compound, symmetry, functional, cell volume per atom [Å³ per atom]
Hf5MoCo4, P4/mmm, SevenNet-l3i5 (machine-learned potential), 16.3